According to RPBE//rev-vdW-DF2, Cu(iPr-amd) adsorbed on Al-terminated θ-CuAl2(001) precovered with 2.7 CH3CH(CH2)CH3 per nm² (1.83 nm² cell, iPr-amd: N,N'-diisopropylacetamidinate) (remark: the same calculation in rev-vdW-DF2 missed its lab check on clean surfaces; the surface itself rearranges; the layer rearranges into a lower form than its reference; the search may have missed a lower arrangement of the layer) has an adsorption energy (negative if bound) of -1.84 eV and a change in adsorption energy from the clean surface (positive if weaker) of 1.04 eV.